* RbYMn2O6 in P-6m2: GGA-PBE cell volume per atom 12.4 Å³/atom
* TiYAl2O6 in P-3m1, sheared by +6.75% between the [1-100] and [0001] axes: PW91 magnetic moment per atom 0.10 μB per atom
* ZrCo2H4 in I41/a: GGA-PBE density of states within about 0.4 eV of the Fermi energy 0.546 states/eV per atom, spin polarisation near the Fermi level -35.55 %, maximum site-projected spin moment 1.135 μ_B
* Mo2SeTe3 in P-6m2: GLLB-SC (remark: doubtful) direction-averaged hole mass mh (harmonic mean) 1.145 m₀